When TcGa2Sn [P42/mnm, #136] is calculated with r2SCAN+rVV10, the theoretical density is 7.61 g/cm^3, the formation energy with respect to competing phases is 70 meV/atom and the atomization energy per atom is 4.18 eV atom⁻¹.
We ran DFT-r2SCAN on Ir$_2$OsTe$_6$ [#62] and found that its V/N is 24.3 Å^3/atom.
We ran r2SCAN+rVV10 on PF$_3$ [#160] and found that its V/N is 16.8 Å^3/atom.
When Ni$_2$Ga$_2$Ge$_2$O$_9$(0001) surface [#165] is calculated with r2SCAN+U, the γ$_{surf}$ is 0.94 J/m².
When CuBeO2 [P42/mmc] (double counting: following, kelvin: 600) is calculated with r2SCAN+DMFT at 600 K, paramagnetic, the largest persistent on-site moment along one axis in the paramagnetic DMFT solution is 0.84 Bohr magnetons and the maximum DMFT instantaneous local moment √⟨m_z²⟩ is 0.94 Bohr magnetons.
We ran DFT-r2SCAN on CuSbSe [#31] and found that its V/N is 21.4 Å^3/atom.
When ordered SnTe$_{0.5}$Se$_{0.5}$ [#160] is calculated with r2SCAN+rVV10, the modulus of rigidity is 21 GPa and the tensile modulus is 53 GPa.
We ran DFT-r2SCAN on MgNiF$_6$ [#148] and found that its calculated direct band gap is 2.13 eV.